Compound	Space group	System	Functional	Remark	Result
LaTa2Fe3	P4/mmm	-	r²SCAN	-	a-axis length 3.056 angstrom; lattice parameter c 10.31 angstrom; volumetric mass density 11.53 g/cc
Fe9Nb2La	C2/m	Ta substituting for Nb (Ta_Nb), site fraction 1/6	PBEsol	-	a-axis length 8.368 angstrom; b lattice parameter 4.831 angstrom; lattice parameter c 8.324 angstrom; doped-site bond distance d_avg, averaged over the 16 nearest neighbours 2.849 angstrom; volume change per atom -0.011 %
CoFe2Ge	F-43m	Ni substituting for Co (Ni_Co), site fraction 1/8	r²SCAN	-	a-axis length 5.690 angstrom; doped-site bond distance d_avg, averaged over the 8 nearest neighbours 2.482 angstrom; volume change per atom 0.060 %
In7As2Sb5	C2/m	-	r²SCAN	-	a-axis length 7.153 angstrom; b lattice parameter 4.170 angstrom; lattice parameter c 25.14 angstrom
ordered Hf0.4Zr0.6S1.4Se0.6	-	Ti substituting for Hf (Ti_Hf) (next to 2 S and 4 Se) in a sheet, site fraction 1/4	HSE06	-	a-axis length 3.685 angstrom; b lattice parameter 31.84 angstrom; thickness excluding van der Waals radii 3.275 angstrom; doped-site bond distance d_avg, averaged over the 6 nearest neighbours 2.533 angstrom; ΔA_atom/A_atom -1.103 %
Ti3Tl3Cs6Br17Cl	I4mm	-	r²SCAN	doubtful: the run may have ended in a false, metastable or unconverged electronic or spin state	a-axis length 8.131 angstrom; lattice parameter c 34.07 angstrom
ZrTiAs2Te2	Imm2	-	r²SCAN	-	a-axis length 3.668 angstrom; b lattice parameter 5.350 angstrom; lattice parameter c 13.28 angstrom
KEuSiS4	P21/m	Al substituting for Si, 1 in 4	PBEsol	-	a-axis length 6.804 angstrom; b lattice parameter 5.811 angstrom; lattice parameter c 8.971 angstrom; doped-site bond distance d_avg, averaged over the 4 nearest neighbours 2.227 angstrom; volume change per atom 1.206 %
ordered Ta2.5Nb0.5Rh	P-4m2	-	r²SCAN	-	a-axis length 5.148 angstrom; lattice parameter c 5.122 angstrom
NbCa3N3	Cmcm	-	r²SCAN	-	a-axis length 8.767 angstrom; b lattice parameter 10.63 angstrom; lattice parameter c 5.126 angstrom
In4Pd3Pt	R-3m	-	r²SCAN	-	a-axis length 4.623 angstrom; lattice parameter c 22.72 angstrom
Ga2S2Te	I4_1md	-	r²SCAN	-	a-axis length 7.139 angstrom; lattice parameter c 10.23 angstrom
MoAl	Fd-3m	Zn substituting for Al, 1 in 16	r²SCAN	-	a-axis length 6.198 angstrom; doped-site bond distance d_avg, averaged over the 8 nearest neighbours 2.674 angstrom; volume change per atom -0.031 %
Zn2AgY5	Fmmm	Ca substituting for Y (Ca_Y) (15-fold site), site fraction 1/20	r²SCAN	-	a-axis length 10.43 angstrom; b lattice parameter 10.47 angstrom; lattice parameter c 15.33 angstrom; doped-site bond distance d_avg, averaged over the 15 nearest neighbours 3.586 angstrom; volume change per atom 0.472 %
ordered Ba0.5Sr1.5Cu	C2/m	Au substituting for Cu (Au_Cu) (site 2 of 2), site fraction 1/12	r²SCAN	-	a-axis length 19.28 angstrom; b lattice parameter 4.414 angstrom; lattice parameter c 14.02 angstrom; doped-site bond distance d_avg, averaged over the 2 nearest neighbours 2.674 angstrom; volume change per atom -0.086 %
SnCoMg	P4/nmm	-	PBEsol	-	a-axis length 4.135 angstrom; lattice parameter c 6.233 angstrom; volumetric mass density 6.294 g/cc; average distance from each atom to its closest neighbor 2.615 angstrom; avg. distance from Co to its 12 NNs 2.736 angstrom